compound; space group; system; theory; remark; result; experimental value
S2SnZn; P63mc, no. 186; 2D slab, 1 layer thick; LDA; -; theoretical energy band gap 1.0 eV; -
CuFePd2(1 0 0) surface; I4/mmm, no. 139; 5.8 Å slab; PBEsol+SOC; -; E_surf 2.1 J/m²; -
FePZr; Pnma, no. 62; -; r²SCAN; -; bulk elastic modulus 211 GPa; -
alpha-TeO2; P41212; P substituting for Te, 1 in 8; HSE; -; "theoretical largest E_g near the Fermi energy 2.354 eV; total magnetic moment per cell 1 μ_B; largest atomic spin magnetic moment 0.062 μ_B"; undoped TeO2 (α, P41212): optical gap = 3.75 eV
ordered In0.8Al0.2P0.8Sb0.2; Imm2, no. 44; neutral Sb_{P} (site 4 of 4), 30-atom cell, chemical potentials of the pure elements; r²SCAN+SOC; doubtful: it includes the strain energy of another functional's geometry; E_form 0.8 eV; -
GaSc5Te4; I4/m, no. 87; -; GGA-PBEsol; -; density of states within about 0.4 eV of the Fermi energy 0.500 states/eV per atom; -
Ni3Se4Te2(0 1 0) surface; C2/m, no. 12; 7.3 Å slab; GGA-PBEsol; -; theoretical energy band gap 0.0 eV; -
CuInY4; P21/m, no. 11; -; HSE; doubtful: it includes the strain energy of another functional's geometry; enthalpy of formation -0.3 eV/atom; -
FeCu2Al4; I4/mmm; (101) surface, 3.8 Å film; GGA-PBEsol; -; E_surf 1.7 J/m²; -
Cu5Pt5Y2; Pmmm, no. 47; -; r²SCAN; -; "a 4.307 Å; b 5.035 Å; c 8.990 Å"; -
Rh2AgZn3; P4/mmm; neutral Ag-on-Rh antisite, 24-atom cell; r²SCAN; -; "avg. 1NN radial relaxation around the defect (+ outward, − inward) 0.035 Å; maximum host-atom displacement 0.074 Å"; -
TiIr2; Cmmm; (100) surface, 7.7 Å film; r²SCAN; -; E_surf 3.2 J/m²; -
Al5Ni2Ta(1 0 0) surface; I4/mmm, no. 139; 5.9 Å slab; r²SCAN; -; E_surf 1.9 J/m²; -
ordered Sc0.5In0.5N; Pmma, no. 51; -; vdW-DF-cx; -; theoretical direct band gap 0.846 eV; -
Ga4PtRu3(10-10) surface; R-3m, no. 166; 4.9 Å slab; GGA-PBEsol; -; E_surf 2.2 J/m²; -
Ag8Cu(0001) surface; R-3, no. 148; 6.9 Å slab; LDA; doubtful; workfunction 5.0 eV; -
CeS4Sn; P4/mmm, no. 123; -; MS1; -; atomic volume 23 Å^3/atom; -
AgBr; -; (110) film, about 14 Å thick; GGA-PBEsol; -; "a 4.011 Å; b 5.672 Å; average nearest-neighbor distance ⟨d_NN⟩ 2.778 Å; vertical height h between the lowest and highest atoms 12.19 Å"; -
Ba5O15Ta4; P-3m1, no. 164; Zr_{Ta} (3-fold site), 1 of 4 replaced; HSE; -; "theoretical largest E_g near the Fermi energy 3.701 eV; theoretical HOMO-LUMO energy gap ΔE_HL 0.000 eV; total magnetic moment per cell 1 μ_B; largest atomic spin magnetic moment 0.311 μ_B"; undoped Ba5O15Ta4 (layered perovskite type, P-3m1): band gap = 3.9 eV (powder)
AlO3Y; Pnma, no. 62; Pb_{Y}, 1 of 8 replaced; optB88-vdW; doubtful: it includes the strain energy of another functional's geometry; ΔE_sub 7.7 eV; -
As3Ga4In2P3; P1, no. 1; neutral As_{In} (next to 2 As and 2 P), 24-atom cell, chemical potentials of the pure elements; r²SCAN; -; E_form 1.9 eV; -
MgGeNb2O8; Cm; Sn substituting for Nb (site 2 of 2), 1 in 8; r²SCAN; doubtful: two programs disagree under PBEsol; largest atomic spin magnetic moment 0.805 μ_B; -
PtAu3B4; C222; -; GGA-PBEsol; -; theoretical energy band gap 0.0 eV; -
Pd; Cmcm, no. 63; -; mBEEF; -; theoretical energy band gap 0.0 eV; Pd (Fm-3m): band gap = 0 eV (a metal, no gap)